First-principles data

- NaSc2BiO6 in No. 146: DFT (LDA) calculated widest gap in the density of states around EF 2.368 eV, calculated energy gap between occupied and unoccupied states 1.829 eV
- Pb2Sn4SSe5 in No. 1, Cl_{Se} defect (site 3 of 5), 1 in 10: hybrid DFT (HSE06) calculated widest gap in the density of states around EF 0.620 eV, calculated energy gap between occupied and unoccupied states 0.000 eV
- HgN2 in No. 12: TASK calculated widest gap in the density of states around EF 2.628 eV, calculated energy gap between occupied and unoccupied states 2.628 eV
- Pb3SnSSe3 in No. 160: hybrid DFT (HSE06) calculated widest gap in the density of states around EF 0.547 eV, calculated energy gap between occupied and unoccupied states 0.547 eV
- NiAs-type magnesium telluride, Ge_{Te} defect, 4.17% Ge: hybrid DFT (HSE06) calculated widest gap in the density of states around EF 0.925 eV, calculated energy gap between occupied and unoccupied states 0.925 eV, net μ_spin per cell 2 μ_B, largest local spin magnetic moment μ_spin 0.518 μ_B; vs measured: undoped MgTe (phase not stated): band gap 3.49 eV
- Al5NP4 in I-4, neutral N-on-P antisite, 30-atom cell: BLYP+D3 calculated widest gap in the density of states around EF 1.692 eV, calculated energy gap between occupied and unoccupied states 1.692 eV
- tetragonal barium magnesium disilicate, Ge_{Si} defect, 1 in 8: hybrid DFT (HSE06) calculated widest gap in the density of states around EF 6.110 eV, calculated energy gap between occupied and unoccupied states 6.110 eV; vs measured: Ba2MgSi2O7 (phase not stated): band gap 7.44 eV (approximate, host of Eu-doped phosphor, photoluminescence excitation)
- sulphur trioxide in No. 14, Sn_{S} defect, 1 in 8: HISS (remark: doubtful) calculated widest gap in the density of states around EF 4.693 eV